formula  symmetry  case  method  remark  result
polar orthorhombic (Pca21) HfO2 with Sc on 6.25% of the cation sites and compensating vacancies on 1.56% of the O sites  -  (001) film, -2% biaxial strain, Hf30Sc2O63 SQS cell, single domain, axis 1 = long axis, axis 3 ∥ P (fluorite reference)  DFT-r2SCAN  not checked against measurements  piezoelectric stress constant e33 -0.53 C m⁻²; piezoelectric stress constant e31 -0.84 C m⁻²; piezoelectric stress constant e32 -1.35 C m⁻²; piezoelectric stress constant e15 -0.04 C m⁻²; piezoelectric stress constant e24 0.75 C m⁻²
the reaction CoH(PF3)3* → CoH(PF3)2* + PF3* on Al/Co-terminated CoAl(110)  -  -  rev-vdW-DF2  a lower path, on which other bonds change too, may exist; a reactant or product has no intact minimum  breaking Co-P bond distance at the TS 3.15 Å; imaginary frequency of the transition state (magnitude, rigid slab) 106 1/cm; net QTAIM charge on the adsorbate in the transition state -0.93 e
gas-phase reaction Co(acac)(C2H4)2 + H2 → CoH(C2H4)2 + Hacac  -  acac: acetylacetonato  transition-state theory on ωB97M-V//PBE0-D3(BJ)  not checked against measurements; the saddle lies below the separated products; a ground state's spin is unsure; oxidative addition wasn't searched  lg(k′/s⁻¹) at 200 °C and 100 Pa coreactant partial pressure, pseudo-first-order -8.9; lg(k′/s⁻¹) at 300 °C and 100 Pa coreactant partial pressure, pseudo-first-order -6.6; lg(k′/s⁻¹) at 400 °C and 100 Pa coreactant partial pressure, pseudo-first-order -5.0
amorphous InGaO_x (In/Ga = 3/1)  -  O atom (bonded to 3 In at 2.08 to 2.13 Å), defect-free quenched configuration #2  r2SCAN with semicore states  such values missed their lab check; a learned potential made the glass  electric quadrupole coupling constant C_Q of the O-17 nucleus 4.92 MHz
copper dialuminide  I4/mcm  vacancy-mediated W diffusion, replacing aluminum, with an aluminum-site vacancy as its partner  RPBE on r2SCAN geometries  the same calculation in r2SCAN missed its lab check  Q at fixed vacancy concentration 0.88 eV
two-atom system of uncharged Ca and Sc in free space  -  different orbitals for different spins, lowest state found  scalar-relativistic r2SCAN  -  net unpaired electron count at an internuclear distance of 1.8 Å 3; net unpaired electron count at an internuclear distance of 2 Å 3; net unpaired electron count at an internuclear distance of 2.2 Å 3; net unpaired electron count at an internuclear distance of 2.4 Å 3
reaction SiH2FCl(g) + e⁻ → SiH2Cl(g) + F⁻(g)  -  -  CCSD(T)//ωB97X-D3(BJ)  not checked against measurements  thermodynamic energy threshold E_thr at 0 K 3.28 eV
an adlayer of CH on Si/Ti-terminated Ti5Si3(0001)  -  1.44 nm² cell  r2SCAN+rVV10//rev-vdW-DF2  not checked against measurements; run without spin, with rev-vdW-DF2's change with spin added  average formation energy per adsorbate with respect to CH4 and H2 gases, 2.1 adsorbates/nm² 0.34 eV
an extra F atom in amorphous Ti35Al15N50  -  mean over cells, at the most stable site  DFT-r2SCAN  a most stable site has a host atom moved to another place, and a lower one may have been missed; a learned potential made the glass  distance from F to the nearest host atom 1.82 Å; coordination number of F 3
subsurface interstitial O under the Ni-terminated δ-Ni2Si(100) surface  -  axes b < a < c, the most weakly bound atom of an adsorbed layer of 9.6 O atoms/nm² (5 per cell), with the others left on the surface, most stable site 2.15 to 4.3 Å deep  RPBE on rescaled rev-vdW-DF2 geometries  the same calculation in rev-vdW-DF2 missed its lab check on pure metals; reference state: metastable, as a structure with another adatom moved lies lower  energy difference ΔE with respect to O at the surface adsorption site 1.84 eV
β-Si3N4(0001) with 6.0 OH/nm² and 6.0 NH/nm²  -  reaction O-H* + butanal → O-(butanal·H)*, 1.50 nm² of surface per supercell  r2SCAN+rVV10  the slab has a lower form  bond distance of the new H-O bond in the final state 0.97 Å; bond distance of the new C-O bond in the final state 1.43 Å
reaction Ru(tmm)(CO)2* → Ru(CO)2* + tmm* on Ru/Si-terminated CsCl-type RuSi(110)  -  tmm: trimethylenemethane  rev-vdW-DF2  this method puts whole depositions too far uphill  Δ_rE for separately adsorbed species 0.18 eV